Computed values

Sr3AlBi3 (Cmce)
functional: r2SCAN+rVV10
shear elastic modulus: 18.7 GPa
Young's modulus: 47.5 GPa
Poisson's coefficient ν: 0.27
D_calc: 6.07 g/cc
K: 34.6 GPa
universal elastic anisotropy (AU): 0.18

PaMnH6 (R-3m)
functional: r²SCAN
shear elastic modulus: 70.5 GPa
Young's modulus: 179 GPa
Poisson's coefficient ν: 0.27
D_calc: 8.65 g/cc
K: 123 GPa
universal elastic anisotropy (AU): 1.4